Calculated properties

Within DFT-r2SCAN, a (100) slab of Nb6WRh (I4/mmm, No. 139) (9.1 Å thick layer) is found to have a near-Fermi-level density of states (DOS, window half-width ≈ 0.2 eV) of 0.940 states/eV per atom.
The (11-20) surface of ZnSn2Bi (R3m) (8.7 Å film) was studied in DFT-r2SCAN (remark: doubtful), where its near-Fermi-level density of states (DOS, window half-width ≈ 0.2 eV) equals 0.410 states/eV per atom.
Within v2-sregTM, a (110) slab of Ti2V2Mn (I4/mmm, No. 139) (8.5 Å thick layer) is found to have a near-Fermi-level density of states (DOS, window half-width ≈ 0.2 eV) of 1.459 states/eV per atom.
A two-dimensional structure of PdSnSe3 (P21/m, No. 11) (layer number N = 1) was studied in HSE12s (remark: doubtful: the k-mesh, or the interpolation on it, may be too coarse), where its near-Fermi-level density of states (DOS, window half-width ≈ 0.2 eV) equals 0.275 states/eV per atom.
Within MS-PBEl, a (10-10) slab of Y4AuCu2Zn (R-3m, No. 166) (7.1 Å thick layer) is found to have a near-Fermi-level density of states (DOS, window half-width ≈ 0.2 eV) of 0.874 states/eV per atom.
A (100) slab of BaRuIrGe2 (I-4m2, No. 119) (4.3 Å thick layer) was studied in r²SCAN+SOC (remark: doubtful), where its near-Fermi-level density of states (DOS, window half-width ≈ 0.2 eV) equals 0.786 states/eV per atom.
Within rVV10, a two-dimensional structure of SbSe2 (P-3m1, No. 164) (thickness of 3 layers) is found to have a near-Fermi-level density of states (DOS, window half-width ≈ 0.2 eV) of 0.673 states/eV per atom.
Within r²SCAN+SOC, a (110) slab of Rh4Pt5Zn (P4/mmm, No. 123) (5.8 Å thick layer) is found to have a near-Fermi-level density of states (DOS, window half-width ≈ 0.2 eV) of 1.370 states/eV per atom.
A (110) slab of MgZrCo2 (Fm-3m, No. 225) (4.3 Å thick layer) was studied in DFT (LDA), where its near-Fermi-level density of states (DOS, window half-width ≈ 0.2 eV) equals 1.010 states/eV per atom.
Within DFT-PBEsol, FeNi4 (C2/m, No. 12) is found to have a near-Fermi-level density of states (DOS, window half-width ≈ 0.2 eV) of 1.207 states/eV per atom, a spin polarisation of the electronic states near the Fermi level of -72.30 % and a largest on-site spin moment of 2.615 μ_B.
IrCo (Pnma, No. 62) was studied in DFT-PBEsol, where its near-Fermi-level density of states (DOS, window half-width ≈ 0.2 eV) equals 1.286 states/eV per atom, its spin polarisation of the electronic states near the Fermi level equals -0.45 % and its largest on-site spin moment equals 1.197 μ_B.
A (100) film of NbPd8 (about 8 Å thick ({110} on the underlying cubic axes), with Pt for the outermost Pd) was studied in DFT-PBEsol, where its near-Fermi-level density of states (DOS, window half-width ≈ 0.2 eV) equals 1.289 states/eV per atom.
In3NAsSb (Cm, No. 8) was studied in DFT (LDA), where its near-Fermi-level density of states (DOS, window half-width ≈ 0.2 eV) equals 0.134 states/eV per atom.
The (001) surface of NiAu2Zn2 (C2/m) (5.3 Å film) was studied in DFT-r2SCAN, where its near-Fermi-level density of states (DOS, window half-width ≈ 0.2 eV) equals 0.382 states/eV per atom.
Within DFT-r2SCAN, a (001) slab of Sr5Ca2 (C2/c, No. 15) (10.6 Å thick layer) is found to have a near-Fermi-level density of states (DOS, window half-width ≈ 0.2 eV) of 1.392 states/eV per atom.
Within WC, a (001) slab of BaPd4Ge4 (I4/m, No. 87) (7.2 Å thick layer) is found to have a near-Fermi-level density of states (DOS, window half-width ≈ 0.2 eV) of 0.540 states/eV per atom.
Within TASK, the (100) surface of ThIrSi3 (I4mm) (8.5 Å film) is found to have a near-Fermi-level density of states (DOS, window half-width ≈ 0.2 eV) of 0.266 states/eV per atom.
A (001) slab of BaCa2Sn (Cmcm, No. 63) (18.0 Å thick layer) was studied in DFT-PBEsol, where its near-Fermi-level density of states (DOS, window half-width ≈ 0.2 eV) equals 0.947 states/eV per atom.
Within DFT-r2SCAN, the (100) surface of ZrTi4Ir (C2/m) (8.1 Å film) is found to have a near-Fermi-level density of states (DOS, window half-width ≈ 0.2 eV) of 1.196 states/eV per atom.
A (110) slab of NiCuZnAl (F-43m, No. 216) (6.1 Å thick layer) was studied in DFT-PBEsol, where its near-Fermi-level density of states (DOS, window half-width ≈ 0.2 eV) equals 0.416 states/eV per atom.
A (010) slab of TaPt5 (C2/m, No. 12) (7.8 Å thick layer) was studied in r²SCAN+SOC, where its near-Fermi-level density of states (DOS, window half-width ≈ 0.2 eV) equals 0.704 states/eV per atom.
BaGa3Al (I4mm, No. 107) was studied in DFT-HSE06, where its near-Fermi-level density of states (DOS, window half-width ≈ 0.2 eV) equals 0.235 states/eV per atom.
PtNi2 (C2/m, No. 12) was studied in DFT-HSE06 (remark: doubtful: the run may have ended in a false, metastable or unconverged electronic or spin state), where its near-Fermi-level density of states (DOS, window half-width ≈ 0.2 eV) equals 0.361 states/eV per atom, its spin polarisation of the electronic states near the Fermi level equals -48.59 % and its largest on-site spin moment equals 1.207 μ_B.
A (110) slab of Sc3CoIn2 (P4/mmm, No. 123) (9.0 Å thick layer) was studied in DFT (LDA), where its near-Fermi-level density of states (DOS, window half-width ≈ 0.2 eV) equals 0.931 states/eV per atom and its largest on-site spin moment equals 0.001 μ_B.